According to PBEsol on HSE06 geometries, an O vacancy (charge 0; 5.6 Å into the amorphous ZrO2 from the interface; nearest its centre are Zr at 2.3 Å, O at 2.3 Å and Zr at 2.3 Å) in a stack of a-ZrO₂/a-Al₂O₃ stack (remark: atoms' shifts narrowly missed their lab check; one small model of the interface) has an initial-state Zr 3d core-level shift (CLS) in binding energy due to the defect for a single atom at 2.3 Å from its centre (lower in value of 2 inequivalent sites there) of -0.36 eV, an initial-state Zr 3d core-electron binding energy shift (ΔCEBE) induced by the defect on one atom lying 2.3 Å from its centre, the higher in value of 2 classes at that radius of -0.18 eV, a change in initial-state O 1s binding energy caused by the defect at one atom 2.3 Å from its centre of 0.21 eV, a change in initial-state Zr 3d binding energy caused by the defect at one atom 2.6 Å from its centre of -0.14 eV, a change in initial-state O 1s binding energy caused by the defect at one atom 2.7 Å from its centre of 0.19 eV and a change in initial-state O 1s binding energy caused by the defect at one atom 2.8 Å from its centre of 0.05 eV.